Calculated properties

r2SCAN predicts that the (100) facet of tetragonal intermetallic LaAg₂Zn₂ (space group I4/mmm) (6.4 Å thick film) has an electronic density of states near the Fermi level (within about 0.2 eV) of 0.703 states/eV per atom. HSE12s predicts that the (112̄0) facet of hexagonal intermetallic YAgAl (space group P6̄m2) (9.1 Å thick film) (remark: doubtful: the cells may differ in a second way, such as a distortion that only some of them made, so their differences needn't come from the stated change) has an electronic density of states near the Fermi level (within about 0.2 eV) of 0.664 states/eV per atom.